First-principles data

With PBEsol, we obtain for K₃In₂I₅ (C2/m) a one-third of the trace of the high-frequency dielectric tensor of 4.341 and a directionally averaged long-wavelength refractive index of 2.084.
Calculations on KInSi₂O₆ (C2/c) with AK13 yield a one-third of the trace of the high-frequency dielectric tensor of 2.735 and a directionally averaged long-wavelength refractive index of 1.654.
Calculations on Sc2Se3 (R-3c) with PBEsol (remark: doubtful) yield a one-third of the trace of the high-frequency dielectric tensor of 10.78 and a directionally averaged long-wavelength refractive index of 3.283.
With r²SCAN, we obtain for MgGa₂SeSTe₂ (P1) a one-third of the trace of the high-frequency dielectric tensor of 6.519 and a directionally averaged long-wavelength refractive index of 2.553.
With PBEsol, we obtain for lithium hexafluoroniobate (LiNbF₆) (Fm3̄m) a one-third of the trace of the high-frequency dielectric tensor of 2.127, a directionally averaged long-wavelength refractive index of 1.458 and a birefringence (ne − no) of 0.000.
Calculations on Be₂C₃ (Pnnm) (+3.6% uniaxial strain along [010]) with AK13 yield a one-third of the trace of the high-frequency dielectric tensor of 6.741 and a directionally averaged long-wavelength refractive index of 2.596.
Calculations on GeSi₇C₈ (P4̄m2) with PBEsol (remark: doubtful) yield a one-third of the trace of the high-frequency dielectric tensor of 7.177, an isotropic average of the lattice thermal conductivity tensor at room temperature of 208.8 W/m-K, a phonon thermal conductivity perpendicular to the c-axis at room temperature of 248.5 W/m-K, a lattice thermal conductivity κL along c at room temperature of 129.5 W/m-K, a mean κ_lat of the monoisotopic crystal at room temperature of 257.6 W/m-K and a directionally averaged long-wavelength refractive index of 2.679.
Calculations on cesium tetrafluoroaluminate (CsAlF₄) (P4/mmm) with AK13 yield a one-third of the trace of the high-frequency dielectric tensor of 2.032, a directionally averaged long-wavelength refractive index of 1.425 and a birefringence (ne − no) of -0.024.